DFT (PBEsol) run on ZnO (space group F-43m, #216), N-on-O substitution, doped with 3.7% nitrogen finished: net spin magnetisation per cell = 1 Bohr magnetons, maximum spin magnetic moment on a single atom = 0.270 Bohr magnetons
DFT (PBEsol) run on Ta3Si2Ge4 (space group C2, #5) finished: theoretical density = 10.71 g cm⁻³, average nearest-neighbor distance = 2.611 Å, lattice parameter a = 4.879 Å, b-axis length = 8.468 Å, unit cell dimension c = 6.674 Å, conventional unit cell angle β = 90.09 °